CoIr$_{2}$Zn (space group P4mm); PBEsol; incompressibility 242 GPa
Be$_{3}$Zn$_{3}$Se$_{4}$Te$_{2}$ (space group P3m1); PET-OMAD-S (machine-learned potential); lowest optical-branch frequency at the BZ center (negative for an imaginary mode) 32.63 cm⁻¹